First-principles data

diffusion of the interstitial C along the coincidence interface of B20 CoSi(001) with Ti-terminated TiN(111) (6:15 lattice match, 0° rotation, strains of 1.5% and -2.4% in TiN) was studied in PBEsol (remark: the same calculation in r2SCAN missed its lab check; an idealized interface; not relaxed in its magnetic state; the interface was relaxed in a higher electronic state), where its [100] migration barrier equals 1.79 eV, its [010] migration barrier equals 1.79 eV, its lowest activation energy for migration along the boundary minus that in the bulk equals 1.32 eV and its migration barrier in the easiest direction minus the bulk's, plus the segregation energy equals -2.71 eV. Within r2SCAN, Mo migration by the vacancy mechanism in Mo3Si (Pm-3n) (self-diffusion) (remark: not checked against measurements; an upper bound; activation energies built on it missed their lab check) is found to have a 3D migration barrier of 3.27 eV. Pd migration by the interstitial mechanism in Nb2N (P-31m) was studied in RPBE on r²SCAN geometries (remark: not checked against measurements; a lower, disordered structure isn't counted), where its migration energy in the (001) plane equals 0.87 eV, its 3D migration barrier equals 2.11 eV and its highest saddle-point energy along the Pd diffusion path relative to bulk Pd equals 6.23 eV. Within r2SCAN, Ca migration by the vacancy mechanism in Ti5Si3 (P63/mcm) (on Ti's site, paired with a vacancy of Ti) (remark: not checked against measurements; an upper bound; activation energies built on it missed their lab check) is found to have a migration barrier E_m (∥ [001]) of 2.93 eV, an upper limit on the migration energy for diffusion in all three dimensions of 4.00 eV and a highest saddle-point energy for solute jumps, relative to the most stable solute–vacancy pair of 1.22 eV. Within RPBE, He_i migration in body-centered cubic Nb (path: the lowest for long-range travel) (remark: an unconfirmed saddle) is found to have a migration barrier of 0.08 eV. Zn diffusing by the vacancy mechanism in TiSi (Pnma, #62) (Si-site substitution plus Si vacancy, b < c < a cell convention) was studied in RPBE on r²SCAN geometries (remark: not checked against measurements; activation energies built on it missed their lab check), where its migration barrier E_m (∥ [100]) equals 2.74 eV, its upper limit on the migration energy for diffusion in all three dimensions equals 2.86 eV and its highest saddle-point energy for solute jumps, relative to the most stable solute–vacancy pair equals 2.60 eV. Within RPBE on r²SCAN geometries, Mo migration by the vacancy mechanism in NbSi2 (P6222) (on Nb's site, paired with a vacancy of Nb) (remark: not checked against measurements; an upper bound; activation energies built on it missed their lab check) is found to have a migration barrier E_m (∥ [001]) of 4.89 eV, an upper limit on the migration energy for diffusion in all three dimensions of 4.97 eV and a highest saddle-point energy for solute jumps, relative to the most stable solute–vacancy pair of 4.86 eV. Within optB86b-vdW on r²SCAN geometries, Y diffusing by the vacancy mechanism in Ta2AlC (P6_3/mmc, #194) (Y substituting for Al together with an Al vacancy as the initial state, whose lowest-energy solute-vacancy complex places Y on an Ta site) (remark: not checked against measurements; an upper bound; activation energies built on it missed their lab check) is found to have a migration energy in the (001) plane of 1.14 eV and a highest saddle-point energy for solute jumps, relative to the most stable solute–vacancy pair of 0.94 eV.